Simulation summary

r²SCAN predicts that SrCa2Ga [Cmcm] has a magnetisation of 0.075 T and a spin polarisation at Fermi level of 58 %.